DFT results

H interstitial in amorphous Ga-Zn-O (Ga:Zn = 5:1), number of atoms: 174, sample index: 3, Fermi level: CBM, reference: ½H₂ by HISS (remark: a learned potential made the glass; not checked against measurements; includes a lasting rearrangement of the glass) → E_form at the most stable site (OH beside 2 trapped e⁻, q = -1) -0.13 eV